Calculated properties

Q: What does DFT-HSE06 give for K$_{4}$SrCd$_{3}$Bi$_{4}$ intermetallic [I$\bar{4}$2m] (remark: doubtful: it includes the strain energy of another functional's geometry)?
A: The alloy formation enthalpy from the P4/nmm parent compounds KSrBi and KCdBi is -12.19 meV per atom.